Computed values

r2SCAN+rVV10 predicts that ThSn2O4 (I4/mmm) has an average volume per atom of 16.2 A^3/atom. DFT (r2SCAN) gives Ag$_2$Pd$_2$O$_7$ (Pmmm, #47) a calculated bandgap of 0.00 eV. DFT (r2SCAN) gives Li$_3$LaN$_2$ (I$\bar{4}$2d, #122) an average volume per atom of 13.4 A^3/atom. r2SCAN+U gives a (010)-oriented surface of La$_2$Cu$_2$O$_5$ (Pbam, #55) a surface energy γ of 0.73 J m-2. r2SCAN+rVV10 predicts that Nb$_2$Sn$_3$C (P$\bar{3}$m1, #164) has a total magnetic moment per atom of 0.00 μ_B/atom. hybrid DFT (HSE06) predicts that alpha-VTeO$_4$ (P2$_1$/c, #14) has a calculated minimum direct energy gap of 3.50 eV. r2SCAN+rVV10 predicts that Lu$_2$HfSnS$_6$ (R3, #146) has a formation enthalpy of -1.75 eV/atom. hybrid DFT (HSE06) predicts that RbCr$_3$O$_5$ (P2$_1$/m, #11) has a calculated minimum direct energy gap of 3.56 eV. DFT (r2SCAN) gives the (111) surface of WCo6Ga (Fm-3m) a surface energy γ of 2.08 J m-2. DFT (r2SCAN) predicts that Mg$_2$Ti$_7$O$_{15}$ (P2$_1$/m, #11) has a total magnetic moment per atom of 0.08 μ_B/atom. DFT (r2SCAN) gives La12RuIr6 (R-3) a total magnetic moment per atom of 0.00 μ_B/atom. r2SCAN+rVV10 predicts that TlIn7P8 (P-42m) has an average volume per atom of 25.7 A^3/atom.